{"formula": "Sc2GaAlO6", "sg": "Cm", "case": "+1.2% biaxial strain in the (100) plane", "xc": "DFT (PBEsol)", "remark": "doubtful", "directionally averaged hole effective mass (harmonic mean) [m0]": 2.721}
{"formula": "AlMoN2", "sg": "P-3m1, no. 164", "case": "lattice parameters set to CrMoN2 values", "xc": "DFT (PBEsol)", "average nearest-neighbor distance [Å]": 2.039, "mean bond length between the Al site and its 6 nearest neighbours [Å]": 1.991}
{"formula": "NaTlSb2Se4", "sg": "C2/m", "case": "+1% uniaxial strain along [001]", "xc": "HSE06@PBE", "computed smallest direct gap [eV]": 0.939}
{"formula": "In3Al4P3As4", "sg": "R3m, no. 160", "case": "uniaxial [0001] strain of -0.8%", "xc": "DFT (PBEsol)", "computed smallest direct gap [eV]": 0.899}
{"formula": "NbWS3Se", "sg": "P3m1, no. 156", "xc": "vdW-DF-cx", "DOS(E_F) [states/eV per atom]": 0.450}
{"formula": "BaPbHf2O6", "sg": "Pmm2, no. 25", "xc": "DFT (PBEsol)", "electron effective mass m* [m0]": 0.95}
{"formula": "TaNb2C3", "sg": "R32, no. 155", "case": "uniaxial [0001] strain of +1.5%", "xc": "PET-MAD-S 1.6 (machine-learned potential)", "remark": "without LO-TO splitting", "ω_max(Γ) [cm⁻¹]": 521}
{"formula": "PbGe2", "sg": "P3m1", "case": "on the lattice of SnGe2", "xc": "DFT (r2SCAN)", "DOS within ~0.4 eV of E_F [states/eV per atom]": 0.188}